Simulation summary

* GaAlB2N4 (R3m), at 10 GPa: r²SCAN change in volume -3.583 %
* In5GaSe3S3 (P3m1), +2.25% biaxial strain in the (0001) plane, other dimensions held: r2SCAN+D3(BJ) (remark: without LO-TO splitting) highest zone-center phonon frequency 273 cm⁻¹
* Ga2Al3P5 (Imm2): r2SCAN+rVV10 (remark: doubtful: it includes the strain energy of another functional's geometry) formation energy -0.6 eV per atom
* Sr2Se3 (I4_1md), at 4 GPa: r²SCAN lowest optical phonon at the zone centre (negative if imaginary) 29.27 cm⁻¹